| Formula | Theory | Remark | Substitution energy (Nb taken from solid Nb, Rh returned to solid Rh) [eV] |
|---|---|---|---|
| Nb in place of one Rh atom 4.5 Å below the stepped Rh(211) surface | BEEF-vdW on rescaled rev-vdW-DF2 geometries | the same calculation in rev-vdW-DF2 missed its lab check on pure metals | -1.67 |